DFT results

| Crystal | Case | measured | Theory | Work function [eV] |
|---|---|---|---|---|
| MnP-type NiSi | (100) face, 10.2 Å thick layer | NiSi (Pnma): work function 4.84 eV | DFT (PBEsol) | 4.9 |